Computed values

compound & symmetry & system & method & remark & result & lab value \\
\hline
Pd₉CuSn₂ & P4/mmm, no. 123 & +2% strain applied along the [110] axis & PBEsol & - & density of states within about 0.4 eV of the Fermi energy 0.790 states/eV per atom; strain energy Es 1.973 meV per atom; axial stress under uniaxial loading (tensile positive) 2.109 GPa & - \\
MnRh₂SeO₈ & P2/m, no. 10 & - & PBEsol & doubtful & formation energy -1.03 eV atom⁻¹ & - \\
FeV2TeSe5 & Cm & on the lattice of FeV2TeS5 & rVV10 & - & mean nearest-neighbour (NN) spacing 2.445 Å; average distance from the Se site to its 3 nearest neighbors 2.497 Å & - \\
Co₂Pt₃ & C2/m, no. 12 & - & MACE-MPA-0 (machine-learned potential) & - & lowest zone-center optical phonon frequency (negative if imaginary) 100.4 cm⁻¹ & - \\
NbV₄Rh & F4̄3m, no. 216 & - & PET-OMat-S (machine-learned potential) & without LO-TO splitting & highest phonon wavenumber at q = 0 (without LO–TO splitting) 394 cm⁻¹ & - \\
Gd₃Cd₇ & Cmmm, no. 65 & - & PBEsol & - & formation energy -0.29 eV atom⁻¹ & - \\
Al4N2PAs & R3m & - & PBEsol & - & density of states within about 0.2 eV of the Fermi energy 0.128 states/eV per atom & - \\
MgCd₂ZnTe₄ & R3m, no. 160 & -2.25% equibiaxial strain in (0001) & r2SCAN & - & calculated energy gap 1.35 eV & - \\
La₄GeAsTe₂ & P2/m, no. 10 & - & HSE06 & without LO-TO splitting & highest phonon wavenumber at q = 0 (without LO–TO splitting) 168 cm⁻¹ & - \\
Cu₂SnTe₃ & P2₁/m, no. 11 & - & r2SCAN+D3(BJ) & - & density of states within about 0.4 eV of the Fermi energy 0.450 states/eV per atom & - \\
MnRu₂Co & I4/mmm, no. 139 & - & SevenNet-l3i5 (machine-learned potential) & not the ground state; without LO-TO splitting & highest phonon wavenumber at q = 0 (without LO–TO splitting) 253 cm⁻¹ & - \\
AgAl2Se4 & P-42m & - & r2SCAN+D4 & - & formation energy -0.70 eV atom⁻¹ & - \\
SiO2 & P1 & - & PBEsol & - & static dielectric constant 3.4 & SiO2 (amorphous, fused quartz): static permittivity 3.9 (at 1 MHz) \\
ZrNbFe₂P₂ & Pmn2₁, no. 31 & [001]–[010] shear strain: +4.5% & r2SCAN & - & strain energy Es 12.65 meV per atom; stress in shear 6.760 GPa & - \\
MgAg₂ZrSe₄ & I4̄, no. 82 & +3.6% equibiaxial strain in (001) & M06-SX & - & me* 0.67 m0 & - \\
Os₂Rh₅Cu & I4/mmm, no. 139 & at the lattice parameters of Fe₂Rh₅Cu & mBEEF & - & calculated energy gap 0.00 eV & - \\